SiC (P63mc), 4H polytype, in uniaxial strain normal to (10-10), lateral lattice held; RPBE (remark: not checked against measurements); theoretical strength σth without Poisson contraction (uniaxial strain, first Cauchy stress peak) 46.5 GPa; critical engineering strain εc at peak tensile stress 16.7 %